Simulation summary

Formula  Case  Functional  Remark  Result
amorphous Ga-Zn-O with Ga:Zn = 5:1  Ga atom (bonded to 5 O at 1.84 to 2.06 Å), quenched structure 5, no defects  LAK on r²SCAN geometries  such values missed their lab check; a learned potential made the glass  C_Q (e²qQ/h) of ⁷¹Ga 9.9 MHz
amorphous In-Ga-O with In:Ga = 1:5  Ga atom (bonded to 5 O at 1.82 to 2.03 Å), quenched structure 5, no defects  r²SCAN with semicore states  such values missed their lab check; a learned potential made the glass  C_Q (e²qQ/h) of ⁷¹Ga -13.2 MHz
amorphous Ga-Zn-O with Ga:Zn = 2:1  Ga atom (bonded to 5 O; 3.04 Å from the defect) at interstitial H (charge -1; as a hydroxyl; nearest metals Ga at 2.4 Å, Zn at 2.7 Å, Ga at 2.8 Å, Ga at 3.0 Å and Ga at 3.0 Å)  LAK on r²SCAN geometries  such values missed their lab check; a learned potential made the glass; metals trap two of the electrons  C_Q (e²qQ/h) of ⁷¹Ga -12.0 MHz
amorphous In-Ga-Zn-O (In:Ga:Zn = 2:3:1)  Ga atom (bonded to 4 O; to 5 O without the defect; 2.17 Å from the defect) at an O vacancy (charge +2; the missing O was bonded to 1 In and 2 Ga; nearest metals Ga at 2.2 Å, In at 2.2 Å, Ga at 2.8 Å, Zn at 3.0 Å and In at 3.1 Å)  r2SCAN  such values missed their lab check; a learned potential made the glass  C_Q (e²qQ/h) of ⁷¹Ga 24.2 MHz; electric-field-gradient (EFG) asymmetry η 0.44
Ga₂O₃ in the amorphous state  Ga atom (bonded to 5 O; 3.07 Å from the defect) at an O vacancy with one H 3.0 Å away (charge -1; as H on metal; the missing O was bonded to 3 Ga; the metals nearest to the vacant site are Ga at 1.0 Å, Ga at 1.8 Å, Ga at 2.5 Å, Ga at 3.0 Å and Ga at 3.2 Å)  r2SCAN  such values missed their lab check; a learned potential made the glass; metals trap two of the electrons; includes a lasting rearrangement of the glass  C_Q (e²qQ/h) of ⁷¹Ga -11.9 MHz; electric-field-gradient (EFG) asymmetry η 0.58
amorphous In-Ga-Zn oxide (In:Ga:Zn = 1:4:1)  Ga atom (bonded to 4 O; 3.48 Å from the defect) at an O vacancy (charge 0; the missing O was bonded to 1 In and 2 Ga; nearest metals Ga at 1.8 Å, In at 1.8 Å, Ga at 2.6 Å, Ga at 3.3 Å and Ga at 3.3 Å)  HSE06 on r²SCAN geometries  such values missed their lab check; a learned potential made the glass  C_Q (e²qQ/h) of ⁷¹Ga 14.4 MHz
InGaZnO₄ in the amorphous state  Ga atom (with a share of the trapped electrons; neighbours O at 1.83, 1.86 and 1.87 Å; nearest metal In at 2.75 Å; 1.43 Å from the defect) at an O vacancy with one H 4.0 Å away (charge -1; as H on metal; the missing O was bonded to 1 In, 1 Ga and 1 Zn; the metals nearest to the vacant site are Ga at 1.4 Å, In at 1.7 Å, Zn at 2.2 Å, Zn at 3.3 Å and In at 3.5 Å)  HSE06 on r²SCAN geometries  such values missed their lab check; a learned potential made the glass; metals trap two of the electrons, and in HSE06 such forms are almost never as stable as charge +1  C_Q (e²qQ/h) of ⁷¹Ga -12.5 MHz; electric-field-gradient (EFG) asymmetry η 0.43
amorphous Ga-Zn-O with Ga:Zn = 1:1  Ga atom (bonded to 4 O at 1.82 to 1.92 Å), quenched structure 6, no defects  LAK on r²SCAN geometries  such values missed their lab check; a learned potential made the glass  C_Q (e²qQ/h) of ⁷¹Ga -18.1 MHz
amorphous In-Ga-O with In:Ga = 2:1  Ga atom (bonded to 4 O; 3.63 Å from the defect) at an O vacancy (charge 0; the missing O was bonded to 2 In and 2 Ga; nearest metals In at 1.7 Å, Ga at 1.7 Å, In at 2.1 Å, Ga at 2.9 Å and Ga at 3.6 Å)  HSE06 on r²SCAN geometries  such values missed their lab check; a learned potential made the glass; includes a lasting rearrangement of the glass  C_Q (e²qQ/h) of ⁷¹Ga 16.4 MHz
amorphous In-Ga-Zn-O (In:Ga:Zn = 3:2:1)  Ga atom (bonded to 5 O at 1.86 to 2.21 Å), quenched structure 3, no defects  LAK on r²SCAN geometries  such values missed their lab check; a learned potential made the glass  C_Q (e²qQ/h) of ⁷¹Ga 18.4 MHz
amorphous In-Ga-Zn-O (In:Ga:Zn = 1:3:2)  Ga atom (neighbours O at 1.86, 1.89 and 1.94 Å; H at 1.57 Å; nearest metal Ga at 2.78 Å; 1.57 Å from the defect) at an O vacancy holding one H (charge +1; as H on metal; the missing O was bonded to 2 Ga and 1 Zn; nearest metals Ga at 1.8 Å, Zn at 2.0 Å, Ga at 2.8 Å, Zn at 3.3 Å and Ga at 3.5 Å)  HSE06 on r²SCAN geometries  such values missed their lab check; a learned potential made the glass; includes a lasting rearrangement of the glass; the sign means little, as η is near 1  C_Q (e²qQ/h) of ⁷¹Ga -23.0 MHz; electric-field-gradient (EFG) asymmetry η 0.90
amorphous Ga-Zn-O with Ga:Zn = 1:2  Ga atom (bonded to 4 O; 3.35 Å from the defect) at an O vacancy (charge +2; the missing O was bonded to 2 Ga and 1 Zn; nearest metals Zn at 2.8 Å, Ga at 2.9 Å, Ga at 3.0 Å, Zn at 3.0 Å and Ga at 3.3 Å)  HSE06 on r²SCAN geometries  such values missed their lab check; a learned potential made the glass; includes a lasting rearrangement of the glass  C_Q (e²qQ/h) of ⁷¹Ga 15.2 MHz
amorphous In-Ga-Zn-O (In:Ga:Zn = 1:2:1)  Ga atom (bonded to 4 O; 3.74 Å from the defect) at interstitial H (charge -1; as H on metal; nearest metals Ga at 1.5 Å, Zn at 2.3 Å, Ga at 3.1 Å, Ga at 3.2 Å and Ga at 3.2 Å)  LAK on r²SCAN geometries  such values missed their lab check; a learned potential made the glass; usually not the lowest form at this charge  C_Q (e²qQ/h) of ⁷¹Ga -21.6 MHz